First-principles data

Q: What does r2SCAN+rVV10 give for the reaction SiH4(g) → SiH3* + H* (dissociative adsorption) at the two atoms of the upper terrace's last dimer (bare Si and bare Si) on otherwise hydrogen-terminated Si(001) 2x1 surface with rebonded SB-type steps (4.73 nm² slab cell)?
A: The d(Si–Si) at the TS (bond formed) is 2.93 angstrom, the d(H–Si) at the TS (bond formed) is 1.64 angstrom, the TS bond length of the Si–H bond that is cleaved is 1.66 angstrom and the lower bound on the magnitude of the imaginary frequency at the transition state is 150 cm^-1.